Calculated properties

With rev-vdW-DF2, we obtain for CH2CN adsorbed on Ni(111) a net Bader charge on the adsorbate of -0.68 e, a work function change on adsorption (one adsorbate per 0.85 nm²) of -0.43 eV and a highest harmonic wavenumber of the adsorbate of 3078 cm-1.
With rev-vdW-DF2, we obtain for AlH3(N(CH3)3) adsorbed on Ru(0001) precovered with 13.8 Al per nm² (surface cell area 1.02 nm²) (remark: an adsorbed state may be short-lived) a net Bader charge on the adsorbate of -1.22 e, a work function change on adsorption of -1.82 eV and a highest harmonic wavenumber of the adsorbate of 3042 cm-1.
With rev-vdW-DF2, we obtain for CH2CHCH2 adsorbed on Mo(110) precovered with 10.7 O per nm² (1.12 nm² cell) (remark: the layer rearranges into a higher form than its reference, and a lower one may exist; the layer has a lower arrangement that the search missed) a net Bader charge on the adsorbate of -0.55 e, a work function change on adsorption of -0.37 eV and a highest harmonic wavenumber of the adsorbate of 3064 cm-1.
With rev-vdW-DF2, we obtain for Rh(C2H4)2Cp adsorbed on Rh(111) precovered with 5.7 NH per nm² (surface cell area 1.57 nm²) a net Bader charge on the adsorbate of 0.01 e, a work function change on adsorption of -0.08 eV and a highest harmonic wavenumber of the adsorbate of 3155 cm-1.
With r2SCAN+rVV10, we obtain for BuPO3H2 adsorbed on bare Cu(111) (molecularly adsorbed at 0.67 per nm²) a net Bader charge on the adsorbate of -0.05 e and a work function change on adsorption of -0.71 eV.
With rev-vdW-DF2, we obtain for ring-C6 adsorbed on Ni-terminated δ-Ni2Si(100) (axes b < a < c) (ring-C6: a ring of bare carbon atoms) a net Bader charge on the adsorbate of -2.04 e, a work function change on adsorption (one adsorbate per 1.05 nm²) of 0.33 eV and a highest harmonic wavenumber of the adsorbate of 1358 cm-1.
Calculations on CH3CH(CH2)NC(CH3)NCH(CH3)CH3(ads) on NiAl(110) with Al/Ni termination with rev-vdW-DF2 yield a net Bader charge on the adsorbate of -1.53 e, a work function change on adsorption (one adsorbate per 1.64 nm²) of -0.92 eV and a highest harmonic wavenumber of the adsorbate of 3133 cm-1.
Calculations on hexafluoroacetylacetone (enol) adsorbed on a free monolayer of MoS2, with one top S in 16 missing (molecularly adsorbed at 0.72 per nm²) with r2SCAN+rVV10 yield a net Bader charge on the adsorbate of -0.05 e and a vacuum level shift on adsorption of 0.00 eV.